First-principles data

According to GGA-PBE, Zr2VIr3Si3 (Amm2) has a density of states within about 0.2 eV of the Fermi energy of 0.548 states/eV per atom, a spin polarisation of the electronic states near the Fermi level of 9.47 % and a largest local spin magnetic moment μ_spin of 1.341 Bohr magnetons.
According to PBE+U, Co2Os2O7 (Fd-3m) has a largest local spin magnetic moment μ_spin of 2.700 Bohr magnetons.
At the PET-MAD-S 1.6 (machine-learned potential) level, BaAl2ZrO6 (P21/m) (P = 6 GPa) shows a mean atomic volume of 13.0 Å3/atom.
At the EAM (force field) level, Fe9CoPd2 (P4/mmm) shows a Voigt–Reuss–Hill shear modulus of 71.09 GPa, a Young's modulus E in the Hill approximation of 188.6 GPa, a C11 of 307.2 GPa, a C12 of 84.15 GPa, a C13 of 156.4 GPa and a C33 of 221.9 GPa.
According to r²SCAN, Ba3SrZr2O8 (Amm2) (-1.5% uniaxial strain along [001]) has a distance from barium to the furthest atom in its first coordination sphere of 2.974 Å and a mean transverse normal strain of 0.382 %.
According to PET-OMat-S (machine-learned potential), ceria (cerium dioxide) (+1% strain applied along the [110] axis) has an energy difference ΔE with respect to the unstrained lattice of 0.638 meV per atom and a σ_uniaxial (tensile > 0) of 1.493 GPa.
According to GGA-PBE, Ti2NbVO8 (Pmmm) (-1.5% biaxial strain in the (001) plane) has an a-axis lattice constant of 2.933 Å, a unit-cell edge length b of 6.507 Å, a c-axis length of 6.689 Å, a crystal density of 4.782 g/cm^3, an average nearest-neighbor distance ⟨dNN⟩ of 1.961 Å and a shortest Nb nearest-neighbour distance of 1.983 Å.
At the GGA-PBE level, Heusler TaRu2Al (P = 15 GPa) shows a mean atomic volume of 14.0 Å3/atom.